First-principles data

vdW-DF2 run on trigonal cobalt aluminum germanide CoAl6Ge2 [P31m], point defect V_Ge⁰, supercell size: 27 atoms, reference: pure elements (remark: doubtful: it includes the strain energy of another functional's geometry) finished: defect formation energy = 0.20 eV
HSE12s run on Cu2InSe2S [Cc], (010) surface, 11.7 Å film finished: theoretical band-gap energy = 0.00 eV
DFT (PBEsol) run on RbKSr2I6 [R3], neutral Sr vacancy (site 2 of 2), 30-atom cell finished: average outward displacement of the defect's nearest neighbors = -0.087 angstrom, largest host-atom relaxation distance = 1.299 angstrom
vdW-DF3-opt1 run on trigonal C2Ge4Si5Sn [P3m1] finished: DOS within ~0.4 eV of EF = 0.095 states/eV per atom
DFT (PBEsol) run on palladium tin selenide PdSnSe4, point defect V_Sn⁰ in a sheet, 36-atom simulation cell finished: IP = 5.35 eV
r2SCAN meta-GGA run on Mg6CrNiO8 [P4/mmm], neutral O vacancy (next to 4 Mg and 2 Ni), 32-atom cell, from the pure elements finished: defect formation energy = 5.55 eV
DFT (PBEsol) run on (110)-oriented tetragonal Sr-Mg-In compound Sr3MgIn2 surface [P4/mmm], film thickness 11.5 Å finished: electron work function = 2.85 eV
CAM-B3LYP run on tetragonal tungsten oxide WO3 [P-421m], point defect Au_W, Au doping level: 25% (remark: doubtful: the moment doesn't fit the electron count, so bands are partly filled on this k-mesh) finished: theoretical maximum gap around the Fermi energy = 0.485 eV, theoretical energy gap between occupied and unoccupied states = 0.000 eV, total spin moment per cell = 0.500 Bohr magnetons, largest local magnetic moment (spin contribution) = 0.196 Bohr magnetons; vs experiment: WO3 (P21/c): band gap 2.7 eV (n-type)
SevenNet-0 (machine-learned potential) run on monoclinic BiSbSe5Sn2 [Cm] finished: formation energy per atom = -0.36 eV atom⁻¹
HSE06 hybrid DFT run on monoclinic C2GeSi4 [Cm], point defect Ge_i⁰, 42-atom simulation cell finished: DOS within ~0.4 eV of EF = 0.118 states/eV per atom
mBEEF run on Pd2InO4 [I41/a], neutral In vacancy, 28-atom cell, from the pure elements (remark: doubtful: it includes the strain energy of another functional's geometry) finished: defect formation energy = 7.55 eV
r2SCAN+rVV10 run on cubic Ta-Nb-Ni-Al compound TaNb3Ni16Al4 [P-43m] finished: atomic volume = 12.1 Å³ per atom
r2SCAN meta-GGA run on tetragonal magnesium palladium platinum boride Mg2Pd2Pt4B [I4/mmm] finished: mass per unit volume = 13.27 g/cm3, average nearest-neighbor distance = 2.244 angstrom, lattice parameter a = 5.657 angstrom, c-axis length = 8.231 angstrom, average Pt nearest-neighbor distance = 2.068 angstrom, average Pd nearest-neighbor distance = 2.102 angstrom
r2SCAN meta-GGA run on rhombohedral Pt-Ag compound Pt3Ag2 [R-3m] finished: lattice parameter a = 2.782 angstrom, c-axis length = 35.49 angstrom
DFT-LDA run on TaGaOCl4 [C2], sheet, 3 layers finished: EA = 5.41 eV
DFT (PBEsol) run on tetragonal cesium palladium mercury bromide Cs2PdHgBr6 [I4/mmm], point defect S_Br (next to 1 Pd), substituted fraction x = 1/24 finished: substitutional energy = 2.04 eV